LAK on r²SCAN geometries gives an In atom (bonded to 5 O at 2.05 to 2.45 Å) in amorphous InGaO_x (In/Ga = 1/2) (undefected host, quenched structure no. 8) (remark: such values missed their lab check, which had only other elements; a learned potential made the glass) a C_Q (e²qQ/h) of ¹¹⁵In of -336 MHz.